B2GP-PLYP-D3(BJ)//ωB97X-D3(BJ) predicts that the gas-phase ion-pair dissociation e⁻ + MoF2Cl2 → MoFCl2⁺ + F⁻ + e⁻ (remark: not checked against measurements) has a thermochemical threshold at 0 K of 10.27 eV.